| formula | system | method | remark | q_In (IAO, ground state) [e] |
|---|---|---|---|---|
| amorphous Al2O3 film on amorphous InGa3Zn2O8 | In atom (bonded to 6 O at 2.06 to 2.41 Å; 2.3 Å from the defect's centre; 5.4 Å into the amorphous InGa3Zn2O8 from the other interface) at an O vacancy (charge 0; 6.5 Å into the amorphous InGa3Zn2O8 from the interface) in a stack | hybrid DFT (HSE06) | one small model of the interface | 1.13 |
| amorphous HfO2 film on amorphous In3GaZn2O8 | In atom (bonded to 5 O at 2.05 to 2.34 Å and 1 F at 2.32 Å; bonded to the added F; 3.3 Å into the amorphous In3GaZn2O8 from the interface) at an O vacancy with added F (charge +1; 2.8 Å into the amorphous In3GaZn2O8 from the interface) in a stack | hybrid DFT (HSE06) | one small model of the interface | 1.21 |